We ran GGA-PBE on ZrSi2 in I4/mmm and found that its lowest zone-center optical phonon frequency (negative if imaginary) is 165.3 1/cm. When monoclinic ordered MoS0.25Se1.75 in Pm (biaxially strained by -3% in the (001) plane) is calculated with r2SCAN+D3(BJ), the atomic volume is 19.2 Å3/atom. When tetragonal La2CoO4 in I4/mmm is calculated with GGA-PBE, the magnetization M is 0.32 Bohr magnetons per atom. We ran GGA-PBE on B2 TaW and found that its electronic density of states near the Fermi level (within about 0.2 eV) is 0.738 states/eV per atom, its Fermi-surface average of vF is 6.704 10⁵ m/s, its Hill-averaged shear modulus GH is 71.14 GPa, its E_VRH is 194.7 GPa, its relative total energy (Imma phase taken as zero) is 4.98 meV per atom and its ν_VRH is 0.369. We ran PET-OMat-S (machine-learned potential) on trigonal In3PAs2 in P3m1 (-1% [0001] uniaxial strain) and found that its atomic volume is 28.4 Å3/atom. We ran r²SCAN on triclinic Na4Mg2SeS3 in P1 and found that its enthalpy of formation is -1.32 eV/atom. When tetragonal ZrSnSe4 in P-4m2 is calculated with LAK, the electronic density of states near the Fermi level (within about 0.2 eV) is 0.111 states/eV per atom. We ran DFT-LDA on trigonal CaCO3 in P321 and found that its calculated Eg^dir is 5.179 eV.